{"formula": "BSeF", "sg": "P3m1", "xc": "rev-vdW-DF2", "elastic stiffness c33 [GPa]": 32.84, "elastic stiffness c44 [GPa]": 7.91, "Poisson's ratio from the Hill-averaged bulk and shear moduli": 0.206}
{"formula": "ScMn5", "sg": "F-43m", "xc": "hybrid DFT (HSE06)", "remark": "not the ground state; doubtful", "ΔE_f [eV/atom]": 0.23}
{"formula": "NaScBi2O6", "sg": "R3", "case": "biaxially strained by -1.5% in the (0001) plane", "xc": "DFT (r2SCAN)", "lattice strain perpendicular to the (0001) planes [%]": 1.678}
{"formula": "CdI2-type hafnium ditelluride", "xc": "r²SCAN+D3(BJ)", "mean atomic volume [Å³ per atom]": 30.8}
{"formula": "Sc2H2FBr3", "sg": "P3m1", "xc": "rVV10", "lowest optical phonon frequency at Γ (imaginary shown as negative) [cm^-1]": 22.43}
{"formula": "LuCuO2", "sg": "P6_3/mmc", "xc": "DFT (r2SCAN)", "incompressibility [GPa]": 106}
{"formula": "Hf2Mo", "sg": "C2/m", "xc": "hybrid DFT (HSE06)", "density of states N(E) averaged over approximately E_F ± 0.2 eV [states/eV per atom]": 1.005, "mean Fermi velocity ⟨v_F⟩ [10⁵ m/s]": 4.046}
{"formula": "PbMg4Se5", "sg": "Imm2", "xc": "DFT (r2SCAN)", "electron effective mass [m_e]": 0.71}